La2NiPt4Si3 (space group P-4m2) was studied in DFT-r2SCAN, where its G-modulus equals 36.8 GPa, its elastic modulus (E) equals 102 GPa, its Poisson coefficient equals 0.39, its density ρ equals 11 g/cm³, its inverse volume compressibility equals 151 GPa and its universal anisotropy index (5G_V/G_R + K_V/K_R − 6) equals 1.5.
Pb2WO5 (space group C2/m) was studied in DFT-r2SCAN, where its G-modulus equals 16.2 GPa, its elastic modulus (E) equals 42.1 GPa, its Poisson coefficient equals 0.30, its density ρ equals 7.98 g/cm³, its inverse volume compressibility equals 33.5 GPa and its universal anisotropy index (5G_V/G_R + K_V/K_R − 6) equals 2.1.
Sr2ZnInN (space group P2_1/m) was studied in r2SCAN+rVV10, where its G-modulus equals 18.2 GPa, its elastic modulus (E) equals 47.6 GPa, its Poisson coefficient equals 0.31, its density ρ equals 4.84 g/cm³, its inverse volume compressibility equals 40.6 GPa and its universal anisotropy index (5G_V/G_R + K_V/K_R − 6) equals 0.70.
Mg2AlCr3S8 (space group R-3m) was studied in DFT-r2SCAN, where its G-modulus equals 37.4 GPa, its elastic modulus (E) equals 98.2 GPa, its Poisson coefficient equals 0.31, its density ρ equals 3.07 g/cm³, its inverse volume compressibility equals 87.9 GPa and its universal anisotropy index (5G_V/G_R + K_V/K_R − 6) equals 0.82.
Ti2Pt3Cu3 (space group R32) was studied in DFT-r2SCAN, where its G-modulus equals 59.9 GPa, its elastic modulus (E) equals 162 GPa, its Poisson coefficient equals 0.35, its density ρ equals 12.7 g/cm³, its inverse volume compressibility equals 179 GPa and its universal anisotropy index (5G_V/G_R + K_V/K_R − 6) equals 0.34.
Within DFT-r2SCAN, V8Mn (space group I4/mmm) is found to have a G-modulus of 28.3 GPa, an elastic modulus (E) of 79.6 GPa, a Poisson coefficient of 0.41, a density ρ of 6.60 g/cm³, an inverse volume compressibility of 142 GPa and a universal anisotropy index (5G_V/G_R + K_V/K_R − 6) of 5.3.
Within r2SCAN+rVV10, Be(NH3)2F2 (space group P21/c) is found to have a G-modulus of 10.3 GPa, an elastic modulus (E) of 27.2 GPa, a Poisson coefficient of 0.33, a density ρ of 1.66 g/cm³, an inverse volume compressibility of 24.2 GPa and a universal anisotropy index (5G_V/G_R + K_V/K_R − 6) of 4.1.
Within DFT-r2SCAN, CaAg2Ge2 (space group I4/mmm) is found to have a G-modulus of 32.7 GPa, an elastic modulus (E) of 85.4 GPa, a Poisson coefficient of 0.31, a density ρ of 6.54 g/cm³, an inverse volume compressibility of 73.6 GPa and a universal anisotropy index (5G_V/G_R + K_V/K_R − 6) of 0.22.
Within r2SCAN+U, Co3Mn3Ti2O16 (space group Cm) is found to have a G-modulus of 80.5 GPa, an elastic modulus (E) of 205 GPa, a Poisson coefficient of 0.28, a density ρ of 4.71 g/cm³, an inverse volume compressibility of 151 GPa and a universal anisotropy index (5G_V/G_R + K_V/K_R − 6) of 0.19.
Ti3Ga4 (space group I4/mmm) was studied in DFT-r2SCAN, where its G-modulus equals 69.9 GPa, its elastic modulus (E) equals 176 GPa, its Poisson coefficient equals 0.26, its density ρ equals 6.27 g/cm³, its inverse volume compressibility equals 119 GPa and its universal anisotropy index (5G_V/G_R + K_V/K_R − 6) equals 0.45.
Within DFT-r2SCAN, SrZr4N6 (space group Cmcm) is found to have a G-modulus of 107 GPa, an elastic modulus (E) of 269 GPa, a Poisson coefficient of 0.26, a density ρ of 6.03 g/cm³, an inverse volume compressibility of 184 GPa and a universal anisotropy index (5G_V/G_R + K_V/K_R − 6) of 0.31.
Within r2SCAN+rVV10, C10H10Cl4MnN2 (space group C2/c) is found to have a G-modulus of 8.8 GPa, an elastic modulus (E) of 23.9 GPa, a Poisson coefficient of 0.36, a density ρ of 1.96 g/cm³, an inverse volume compressibility of 24.9 GPa and a universal anisotropy index (5G_V/G_R + K_V/K_R − 6) of 7.0.